Task: estimate the PBEsol result for layered hexagonal (held flat) GaN with Mg on 16.7% of the cation sites and Si on 16.7% of the cation sites (clamped to the wurtzite phase's (0001) plane at -2% biaxial strain, one quasi-random Ga32Mg8Si8N48 cell) (remark: not checked against measurements).
Answer: energy referenced to the wurtzite film 591.5 meV per formula unit

Task: estimate the PBEsol result for layered hexagonal phase of AlN containing magnesium at 8.33% and hafnium at 8.33% of the cation sites, constrained to stay flat (Al40Mg4Hf4N48 SQS supercell, one configuration, coherent with wurtzite (0001) at -3% biaxial strain) (remark: not checked against measurements).
Answer: energy referenced to the wurtzite film 525.1 meV per formula unit

Q: What does LDA give for layered hexagonal (held flat) AlN with Ca on 8.33% of the cation sites and Ti on 8.33% of the cation sites (clamped to the wurtzite phase's (0001) plane at +2% biaxial strain, one quasi-random Al40Ca4Ti4N48 cell) (remark: not checked against measurements)?
A: The energy referenced to the wurtzite film is 189.0 meV per formula unit.